First-principles data

When the ligand transfer F* + CCl4 → Cl* + CFCl3, which hands Cl to a top Si atom (originally bonded to 3 O and 1 F) on α-cristobalite SiO<sub>2</sub>(101), θ(F) = 4.9 nm⁻² (1.63 nm² cell) is calculated with r2SCAN+rVV10 (remark: not checked against measurements), the adsorption energy before reaction (negative if bound) is -0.37 eV, the E<sub>rxn</sub>, isolated reactants to isolated products is 0.28 eV, the ΔE from separated reactants to adsorbed products, prior to desorption is -0.08 eV and the E<sub>des</sub>(product) is 0.36 eV.

When the reaction Al-N-H* + SiH2I2 → Al-N-SiH2I* + HI (next cycle's ligand exchange; following N-H* + AlMe3 → N-AlMe2* + CH4 and then N-AlMe2* + NH3 → N-AlMe(NH2)* + CH4 and then N-AlMe(NH2)* + NH3 → N-Al(NH2)2* + CH4; the grafted Al is bonded to one N and two NH2 of the surface) on β-Si<sub>3</sub>N<sub>4</sub>(0001) surface with 6.0 NH<sub>2</sub>/nm² and 6.0 NH/nm² (1.50 nm² cell) is calculated with RPBE//r2SCAN+rVV10 (remark: not checked against measurements), the reactant adsorption energy (negative if bound) is -0.72 eV, the E(separated products) − E(separated reactants) is 0.18 eV, the E(separated products) − E(separated reactants) at the best site found is 0.04 eV, the reaction energy ΔE<sub>r</sub> before product desorption, referenced to the separated reactants is -0.37 eV and the ΔE<sub>des</sub> (gaseous product) is 0.54 eV.

We ran HSE06-D3(BJ)//r2SCAN+rVV10 with a ωB97M-V cluster correction on the etch step (*Ge)2(*SiH)Ge• + CF3I(g) → (*Ge)2(*SiH)GeI + CF3(g) (the dangling bond taking I from CF3I) on H-terminated Si<sub>0.5</sub>Ge<sub>0.5</sub>(100)-(2×1) with one H per dimer atom (1.22 nm² cell) (remark: not checked against measurements; one random arrangement of the alloy) and found that its reactant adsorption energy (negative if bound) is -0.39 eV, its E(separated products) − E(separated reactants) is -0.37 eV, its reaction energy before product desorption (relative to isolated reactants) is -0.48 eV and its E<sub>des</sub> of the gaseous product is 0.11 eV.

When the reaction SiHMe3 → SiMe3* + H* (dissociative adsorption) on unpassivated Al(111) surface (1.10 nm² cell) is calculated with r2SCAN+rVV10 (remark: not checked against measurements), the adsorption energy before reaction (negative if bound) is -0.39 eV and the reaction energy with the separated reactants as the zero of energy, to the product is 0.08 eV.

When the reaction O-InMe2* + H2O → O-InMe(OH)* + CH4 (co-reactant's ligand exchange; following O-H* + InMe3 → O-InMe2* + CH4; the grafted In is bonded to one O and one OH of the surface) on hydroxylated α-Al2O3(0001), with 15.3 bridging OH per nm² (1.37 nm² cell) is calculated with rev-vdW-DF2//r2SCAN+rVV10 (remark: not checked against measurements), the reactant adsorption energy (negative if bound) is -0.69 eV, the E(separated products) − E(separated reactants) is -0.76 eV, the E(separated products) − E(separated reactants) at the best site found is -1.13 eV, the reaction energy ΔE<sub>r</sub> before product desorption, referenced to the separated reactants is -0.95 eV and the ΔE<sub>des</sub> (gaseous product) is 0.19 eV.

When the ligand transfer F* + SiHCl(CH3)2 → H* + SiFCl(CH3)2, which hands H to a top In atom (originally bonded to 3 O and 3 F) on fluorinated bixbyite In2O3(111), with 3.4 F per nm² (1.78 nm² cell) is calculated with RPBE//r2SCAN+rVV10 (remark: not checked against measurements; the reagent may bind far more strongly at the surface's O), the adsorption energy before reaction (negative if bound) is 0.38 eV.

We ran rev-vdW-DF2//r2SCAN+rVV10 on the ligand transfer F* + WCl6 → Cl* + WFCl5, which hands Cl to a top Hf atom (originally bonded to 6 F) on HfF<sub>4</sub>(100) surface (1.52 nm² cell) (remark: not checked against measurements) and found that its adsorption energy before reaction (negative if bound) is -0.63 eV, its E<sub>rxn</sub>, isolated reactants to isolated products is 0.05 eV, its ΔE from separated reactants to adsorbed products, prior to desorption is -0.56 eV and its E<sub>des</sub>(product) is 0.61 eV.

When the reaction H(g) + F* → HF(g) (abstraction by a radical) at a surface Si atom at a step's edge on H-covered 4H-SiC(000-1) with bilayer steps, apart from the reacting sites (a neighbouring Si bears H, 2.62 nm² cell) is calculated with ωB97M-V//r2SCAN+rVV10 (remark: not checked against measurements), the adsorption energy before reaction (negative if bound) is 0.03 eV, the energy of the adsorbed products relative to the separated reactants, before desorption is 0.55 eV and the energy required to desorb the gaseous product is 0.34 eV.

When the reaction H(g) + SiH2Cl* → SiH2* + HCl(g) (abstraction by a radical) at a surface C atom on diamond(001)-2x1, H-covered except at the site (a neighbouring C bears H, 1.01 nm² cell) is calculated with ωB97M-V//r2SCAN+rVV10 with a CCSD(T) cluster correction (remark: not checked against measurements), the adsorption energy before reaction (negative if bound) is 0.01 eV, the energy of reaction between isolated reactants and isolated products is 0.33 eV, the energy of the adsorbed products relative to the separated reactants, before desorption is 0.16 eV and the energy required to desorb the gaseous product is 0.17 eV.

We ran RPBE//r2SCAN+rVV10 on the reaction Ge-H* + GaMe3 → Ge-Me* + GaHMe2 (ligand's swap with surface hydrogen) on dimerized Ge(100)-(2×1), θ(H) = 1 ML, one H on every dimer atom (1.28 nm² cell) (remark: not checked against measurements) and found that its adsorption energy before reaction (negative if bound) is 0.37 eV, its energy of reaction between isolated reactants and isolated products is 0.09 eV, its energy of the adsorbed products relative to the separated reactants, before desorption is 0.57 eV and its energy required to desorb the gaseous product is -0.47 eV.

We ran r2SCAN+rVV10 on the reaction O-H* + SiH2Me2 → O-SiHMe2* + H2 (first ligand exchange) on hydroxylated monoclinic HfO2(-111), with 2.3 terminal OH and 2.3 bridging OH per nm² (1.31 nm² cell) (remark: not checked against measurements) and found that its reactant adsorption energy (negative if bound) is -0.74 eV and its E(separated products) − E(separated reactants) at the best site found is -1.47 eV.

We ran rev-vdW-DF2//r2SCAN+rVV10 on the etch step (*Ge)2(*GeCl)SiCl + Cl2(g) → (*Ge)(*GeCl)SiCl2 + *GeCl (Cl2 breaking the Si-Ge back bond; Ge in place of three of the site's Si neighbours) on Si(100)-(2×1), with one Cl on each dimer atom (1.18 nm² cell) (remark: not checked against measurements) and found that its reactant adsorption energy (negative if bound) is -0.17 eV and its product energy minus the sum of the isolated reactant energies is -1.32 eV.

When the ligand transfer O* + Hacnac → O-H* + acnac* (acnac = 4-iminopent-2-en-2-olate), which hands acnac to a top Ga atom (originally bonded to 3 O) on bare (010) surface of β-Ga<sub>2</sub>O<sub>3</sub> (1.37 nm² cell) is calculated with r2SCAN+rVV10 (remark: not checked against measurements; the surface is metastable, as it has a lower form), the adsorption energy before reaction (negative if bound) is -2.64 eV, the reaction energy with the separated reactants as the zero of energy is -3.04 eV and the reaction energy for the most stable surface form found, from separated reactants to product is -3.94 eV.

We ran HSE06-D3(BJ)//r2SCAN+rVV10 on the ligand transfer F* + SiHCl(CH3)2 → H* + SiFCl(CH3)2, which hands H to a top La atom (originally bonded to 9 F) on LaF<sub>3</sub>(0001) surface (1.33 nm² cell) (remark: not checked against measurements) and found that its adsorption energy before reaction (negative if bound) is -0.67 eV, its E<sub>rxn</sub>, isolated reactants to isolated products is 0.97 eV, its ΔE from separated reactants to adsorbed products, prior to desorption is 0.21 eV and its E<sub>des</sub>(product) is 0.76 eV.

When the ligand transfer F* + Ga(CH3)3 → CH3* + GaF(CH3)2, which hands CH3 to a top Li atom (originally bonded to 5 F) on LiF(100) surface (1.18 nm² cell) is calculated with r2SCAN+rVV10 (remark: not checked against measurements), the adsorption energy before reaction (negative if bound) is -0.79 eV.

We ran r2SCAN+rVV10 on the reaction W(CO)6 → W(CO)5* + CO* (dissociative adsorption) on unpassivated Pt(111) surface (1.07 nm² cell) (remark: not checked against measurements; its electronic state is in doubt) and found that its adsorption energy before reaction (negative if bound) is -2.79 eV, its reaction energy with the separated reactants as the zero of energy, to the product is -3.82 eV and its energy of the product at the best site found, relative to the separated reactants is -4.03 eV.

When the reaction AsH2C(CH3)3(g) + Cl* → AsHC(CH3)3* + HCl(g) (exchange with a surface group; the molecule's H atom bonds to the surface group's Cl atom, and the rest of the molecule stays on the surface) at a surface Ga atom on otherwise clean α phase of the c(4×4) reconstruction of GaAs(001) (a neighbouring As bears H, the dimer is the middle one of its block, 1.28 nm² cell) is calculated with RPBE//r2SCAN+rVV10 (remark: not checked against measurements), the adsorption energy before reaction (negative if bound) is -0.11 eV and the energy of reaction between isolated reactants and isolated products is 0.67 eV.

We ran rev-vdW-DF2//r2SCAN+rVV10 on the reaction In(CH3)3(g) → In(CH3)2* + CH3* (dissociative adsorption; In(CH3)2 goes to the N rest atom and CH3 to the In adatom) at an adatom and the nearest rest atom (bare In and bare N) on bare InN(000-1)-2×2 surface with In adatoms (1.30 nm² cell) (remark: not checked against measurements) and found that its adsorption energy before reaction (negative if bound) is -1.91 eV and its reaction energy with the separated reactants as the zero of energy, to the product is -2.88 eV.

When the reaction OH* + AcOH → OAc* + H2O (surface group's replacement) on hydroxylated rutile-SnO<sub>2</sub>(110) carrying 4.7 terminal OH nm⁻² and 4.7 bridging OH nm⁻² (1.29 nm² cell) is calculated with rev-vdW-DF2//r2SCAN+rVV10 (remark: not checked against measurements; sensitive to the slab's thickness), the adsorption energy before reaction (negative if bound) is -0.68 eV, the energy of reaction between isolated reactants and isolated products is -0.16 eV, the energy of the adsorbed products relative to the separated reactants, before desorption is -0.33 eV and the energy required to desorb the gaseous product is 0.17 eV.

We ran RPBE//r2SCAN+rVV10 on the etch step (*NH)(*O)SiF2 + HF(g) → (*NH)SiF3 + *OH (HF breaking the Si-O back bond; once the site has reacted with 1 HF) on non-crystalline Si<sub>2</sub>N<sub>2</sub>O with functional groups at areal densities of 1.7 nm⁻² (NH<sub>2</sub>), 3.4 nm⁻² (OH) and 3.4 nm⁻² (NH) (at the Si that starts bonded to F at 1.58, F at 1.60, O at 1.62 and N at 1.68 Å, whose 1.62 Å bond breaks, 1.18 nm² cell) (remark: not checked against measurements; one patch of a glass that a learned potential made; one site of one small amorphous model; the surface is metastable, as it has a lower form) and found that its reactant adsorption energy (negative if bound) is -0.67 eV and its product energy relative to the separated reactants at the best site found is -0.83 eV.

We ran RPBE//r2SCAN+rVV10 on the reaction OH* + H2O2 → OOH* + H2O (surface group's replacement) on OH-functionalized amorphous InGaZnO<sub>4</sub> (6.9 groups/nm²) (1.16 nm² cell) (remark: not checked against measurements; one patch of a glass that a learned potential made) and found that its reactant adsorption energy (negative if bound) is -0.07 eV, its E(separated products) − E(separated reactants) is -0.04 eV, its E(separated products) − E(separated reactants) at the best site found is -0.03 eV, its reaction energy ΔE<sub>r</sub> before product desorption, referenced to the separated reactants is 0.04 eV and its ΔE<sub>des</sub> (gaseous product) is -0.08 eV.

We ran HSE06-D3(BJ)//r2SCAN+rVV10 on the ligand transfer F* + SiBr4 → Br* + SiFBr3, which hands Br to a top Zr atom (originally bonded to 6 F) on β-ZrF<sub>4</sub>(100) surface (1.54 nm² cell) (remark: not checked against measurements) and found that its adsorption energy before reaction (negative if bound) is -0.61 eV, its ΔE from separated reactants to adsorbed products, prior to desorption is -0.69 eV and its ΔE (separated reactants → separated products, most stable surface structure found) is -0.27 eV.

When the reaction AsH3(g) → AsH2* + H* (dissociative adsorption; AsH2 goes to the In atom and H to the P atom) at two bonded surface atoms (bare In and bare P) on clean InP(111)A-2×2 (1.80 nm² cell) is calculated with HSE06-D3(BJ)//r2SCAN+rVV10 (remark: not checked against measurements), the adsorption energy before reaction (negative if bound) is -0.50 eV and the reaction energy with the separated reactants as the zero of energy, to the product is -1.00 eV.